First-principles data

Cu1 Te2 Y1 (space group R3m, rhombohedral)
functional: HSE06
remark: without LO-TO splitting
highest optical phonon frequency at Γ: 226 cm-1

C1 Ge1 Sn4 (space group Cm, monoclinic)
functional: PBEsol
remark: without LO-TO splitting
highest optical phonon frequency at Γ: 590 cm-1

B4 C1 Cl6 O1 (space group R3m, rhombohedral), under an applied pressure of 3 GPa
functional: rVV10
remark: without LO-TO splitting
highest optical phonon frequency at Γ: 2127 cm-1

N2 Ra1 (space group C2/c, monoclinic)
functional: r2SCAN
remark: without LO-TO splitting
highest optical phonon frequency at Γ: 1594 cm-1

Hg6 Se1 Te5 (space group Pmm2, orthorhombic)
functional: PBEsol
remark: without LO-TO splitting
highest optical phonon frequency at Γ: 159 cm-1

NaRb2TlBr6 (space group R-3), on the lattice of NaRb2TlCl6
functional: r2SCAN
remark: without LO-TO splitting
highest optical phonon frequency at Γ: 256 cm-1

Au2 Ba1 Mg1 Zn1 (space group I$\bar{4}$m2, tetragonal)
functional: MACE-MPA-0 (machine-learned potential)
remark: without LO-TO splitting
highest optical phonon frequency at Γ: 206 cm-1

ordered Ag$_{2}$GeSTe$_{1.5}$Se$_{0.5}$ (space group P1, triclinic)
functional: PBEsol
remark: without LO-TO splitting
highest optical phonon frequency at Γ: 310 cm-1

Cs1 F6 Os1 (space group R$\bar{3}$, rhombohedral), under uniaxial strain of -3% in the [1$\bar{1}$00] direction
functional: PET-OMat-S (machine-learned potential)
remark: without LO-TO splitting
highest optical phonon frequency at Γ: 630 cm-1

InGaAl2N4 (space group P-42m), at 5 GPa
functional: r2SCAN
remark: without LO-TO splitting
highest optical phonon frequency at Γ: 711 cm-1

stannite Cu$_{2}$ZnSiTe$_{4}$ (space group I$\bar{4}$2m, tetragonal), under uniaxial strain of +1.5% in the [110] direction
functional: PBEsol
remark: without LO-TO splitting
highest optical phonon frequency at Γ: 341 cm-1

ordered MgHf$_{0.5}$Ti$_{0.5}$O$_{3}$ (space group R3, rhombohedral), +1.5% uniaxial deformation along [0001], cell otherwise fixed
functional: r2SCAN
remark: without LO-TO splitting
highest optical phonon frequency at Γ: 764 cm-1

O3-NaScO2 (space group R-3m)
functional: PET-OMAD-S (machine-learned potential)
remark: without LO-TO splitting
highest optical phonon frequency at Γ: 520 cm-1

ordered In$_{0.5}$Al$_{0.5}$S (space group C2/c, monoclinic)
functional: r2SCAN
remark: without LO-TO splitting
highest optical phonon frequency at Γ: 509 cm-1

As1 In6 N5 (space group P31m, trigonal)
functional: SevenNet-0+D3(BJ) (machine-learned potential)
remark: without LO-TO splitting
highest optical phonon frequency at Γ: 483 cm-1

As1 Ga4 In3 P6 (space group R3m, rhombohedral), (0001) in-plane biaxial strain of +1.5%
functional: HSE06
remark: without LO-TO splitting
highest optical phonon frequency at Γ: 381 cm-1

Ag1 Se1 Tl1 (space group Pnma, orthorhombic), (010) in-plane biaxial strain of -2.4%
functional: r2SCAN
remark: without LO-TO splitting
highest optical phonon frequency at Γ: 159 cm-1

Al2 Mg1 Se4 (space group I$\bar{4}$2m, tetragonal), (001) in-plane biaxial strain of +3%
functional: LDA
remark: without LO-TO splitting
highest optical phonon frequency at Γ: 394 cm-1

Mo3 N4 Nb3 (space group P4mm, tetragonal)
functional: PET-OMat-S (machine-learned potential)
remark: without LO-TO splitting
highest optical phonon frequency at Γ: 609 cm-1

Ag2 Cu3 Pt1 (space group P$\bar{3}$m1, trigonal), constrained to the NiCu$_{3}$Ag$_{2}$ lattice
functional: MACE-MPA-0 (machine-learned potential)
remark: without LO-TO splitting
highest optical phonon frequency at Γ: 235 cm-1

Ga5AlSb6 (space group Pmm2)
functional: r2SCAN
remark: without LO-TO splitting
highest optical phonon frequency at Γ: 320 cm-1

Ba2 La1 O6 Ta1 (space group R$\bar{3}$, rhombohedral), under uniaxial strain of +1.6% in the [1$\bar{1}$00] direction
functional: PBEsol
remark: without LO-TO splitting
highest optical phonon frequency at Γ: 766 cm-1

As1 Ga5 In1 Sb5 (space group P3m1, trigonal)
functional: PET-OMat-S+D3(BJ) (machine-learned potential)
remark: without LO-TO splitting
highest optical phonon frequency at Γ: 244 cm-1

Mg1 Rh1 Zr2 (space group P4mm, tetragonal), under an applied pressure of 6 GPa
functional: HISS
remark: without LO-TO splitting
highest optical phonon frequency at Γ: 318 cm-1